Simulation summary

We ran DFT (r2SCAN) on Mn8 Ta3 Zn1 (#156) and found that its average net Bader charge per Ta atom is 0.66 e, its average net Bader charge per Mn atom is -0.24 e and its average net Bader charge per Zn atom is -0.04 e.
When Mg6Ir2Au (P-3m1) is calculated with DFT (r2SCAN), the reflectance dip wavelength is 560 nm and the reflectance R(λ_dip) is 52 %.
When Ag2 F6 Sn1 (#14) is calculated with DFT (r2SCAN), the conduction-band density-of-states effective mass is 0.54 m_e, the Nc at 300 K is 1e+19 cm^-3, the E_CB2 − E_CB1 is 2.05 eV, the hole eff. mass is 8.4 m_e, the hole DOS effective mass is 8.0 m_e and the effective density of states in the valence band at 300 K is 5.7e+20 cm^-3.
When SrLu2O4 (Fd-3m) is calculated with hybrid DFT (HSE06), the calculated band gap Eg is 4.91 eV.
We ran r2SCAN+rVV10 on Ag1 Cl4 Y1 (#10) and found that its hole effective mass along b is 1.3 m_e and its valence-band hole effective mass at an angle of 2° to c is 4.8 m_e.
We ran DFT (r2SCAN) on Au1 Ba1 In1 Pd1 (#160) and found that its 5s orbital population per In atom (occupied states) is 1.4, its band center ε_5s − EF of occupied In states is -5.89 eV, its 5p orbital population per In atom (occupied states) is 2.5 and its band center ε_5p − EF of occupied In states is -2.73 eV.
We ran DFT (r2SCAN) on Rb6SnF12 (R-3) and found that its electric field gradient (EFG) Vzz at rubidium nuclei is -4.23 ×10²¹ V/m², its rubidium electric field gradient (EFG) asymmetry parameter is 0.68, its modulus of the rubidium nuclear quadrupole coupling e²Qq/h is 13.7 MHz, its highest-frequency Rb NQR line is 7.34 MHz, its electric field gradient (EFG) Vzz at tin nuclei is 2.70 ×10²¹ V/m² and its tin electric field gradient (EFG) asymmetry parameter is 0.00.
We ran DFT (r2SCAN) on 2H-CuGaO2 (P63/mmc) and found that its electric field gradient (EFG) Vzz at copper nuclei is -7.85 ×10²¹ V/m², its copper electric field gradient (EFG) asymmetry parameter is 0.00, its modulus of the copper nuclear quadrupole coupling e²Qq/h is 41.7 MHz, its highest-frequency Cu NQR line is 20.9 MHz, its electric field gradient (EFG) Vzz at gallium nuclei is 2.92 ×10²¹ V/m² and its gallium electric field gradient (EFG) asymmetry parameter is 0.00.
We ran r2SCAN+rVV10 on Au1 Br1 F1 (#74) and found that its E_form is -0.55 eV per atom.
We ran DFT (r2SCAN) on Ga5 Re1 (#64) and found that its average Bader volume of Re is 19.6 Å³ and its average Bader volume of Ga is 17.6 Å³.
When K1 S3 Tl1 (#36) is calculated with hybrid DFT (HSE06), the calculated band gap Eg is 1.63 eV.
We ran DFT (r2SCAN) on In1 Mg5 Sc6 (#65) and found that its minimum Sc–Mg interatomic distance is 3.07 angstrom and its minimum Sc–In interatomic distance is 3.10 angstrom.